DFT results

compound  symmetry  case  theory  remark  result
Ir_i in amorphous GeSe2  -  charge -1, Fermi level at mid-gap, mean over cells' lowest sites  PBEsol on r2SCAN geometries  not checked against measurements; a learned potential made the glass; the guest binds to a flaw of the glass in some cells  solution energy with bulk iridium as the reference state -0.40 eV; E_sol (ref. free Ir atom) -8.78 eV
tungsten disilicide (WSi2)  I4/mmm  Ga substitutional on W  RPBE on r2SCAN geometries  not checked against measurements; may not be converged with the cell's size  dissolution energy of Ga with elemental bulk Ga and W as reference states 4.20 eV
titanium mononitride (TiN)  Fm-3m  Be interstitial defect  RPBE on r2SCAN geometries  not checked against measurements  E_sol(Be) vs. bulk Be 3.65 eV
interstitial Ta atom in amorphous hydrogenated silicon carbonitride, a-SiCN:H, containing 39 at.% H  -  charge 0, mean over cells' lowest sites  DD-PBE0 on r2SCAN geometries  not checked against measurements; the glass is a bond-switching model  E_sol (ref. free Ta atom) -5.25 eV
tantalum mononitride (TaN)  P-6m2  Cl at a vacancy trap on the N sublattice, Cl next to 6 Ta and 8 N, including the vacancy's formation, Cl taken from HCl with release of H2, removed N referred to the pure element  RPBE on rescaled r2SCAN geometries  not checked against measurements  dissolution energy neglecting zero-point vibrations 6.38 eV; heat of solution with the ZPE correction calculated in r2SCAN 6.42 eV
Ge_i in amorphous Si4O5N2  -  charge +2, Fermi level at mid-gap, mean over cells' lowest sites  DFT-r2SCAN  not checked against measurements; a learned potential made the glass  solution energy with bulk germanium as the reference state 2.81 eV; E_sol (ref. free Ge atom) -1.07 eV
rhodium silicide (RhSi)  Pnma  Ga substitutional on Rh, rich limits set by the pure elements or spontaneous vacancies, ignoring other compounds  RPBE on r2SCAN geometries  not checked against measurements  defect formation energy of dissolved Ga, Rh-rich chemical potentials, bulk Ga reference 2.27 eV; defect formation energy of dissolved Ga, Si-rich chemical potentials, bulk Ga reference 0.69 eV
Ti5Si3  P63/mcm  interstitial Mg  PBEsol on r2SCAN geometries  not checked against measurements  E_sol(Mg) vs. bulk Mg 2.66 eV
zirconium disilicide (ZrSi2)  Cmcm  B at a vacancy trap on the Si sublattice, the lowest of the inequivalent Si sites, B next to 2 Si, including the vacancy's formation, B taken from B2H6 with release of H2, removed Si referred to the pure element  PBEsol on rescaled r2SCAN geometries  not checked against measurements  dissolution energy neglecting zero-point vibrations 0.64 eV; heat of solution with the ZPE correction calculated in r2SCAN 0.28 eV
Sc2O3 (amorphous)  -  one Kr atom, at one cell's lowest site, centred 0.98 Å from the nearest atom of the undisturbed glass, closest contact Kr to O 2.66 Å  r2SCAN on r2SCAN+rVV10 geometries  not checked against measurements; a learned potential made the glass; bonds of the glass change  gas insertion energy E_ins (w.r.t. the free gas, negative for binding) 3.06 eV
platinum dialuminide (PtAl2)  Fm-3m  Fe substitutional on Al  RPBE on r2SCAN geometries  not checked against measurements  dissolution energy of Fe with elemental bulk Fe and Al as reference states 1.63 eV
Ni_i in amorphous SrTiO3  -  charge +1, Fermi level at mid-gap, mean over cells' lowest sites  DFT-r2SCAN  not checked against measurements; a learned potential made the glass  solution energy with bulk nickel as the reference state 0.53 eV; E_sol (ref. free Ni atom) -4.06 eV